r²SCAN gives Sc4PSe3 (Cmmm) a width of the hyperbolic region of 0.00 eV and an average interband ε₂ between 800 and 2500 nm of 14.

r²SCAN predicts that Fe4NbRh (F-43m) (remark: metallic, and in good metals electrons carry most of the heat) has a Pugh ratio (K/G) of 2.18, a longitudinal wave velocity of 5.85 km s⁻¹, a shear sound velocity of 3.12 km s⁻¹, an average sound velocity of 3.49 km s⁻¹, a characteristic Debye temperature Θ of 441 K and an amorphous limit of the lattice thermal conductivity of 1.2 W m-1 K-1.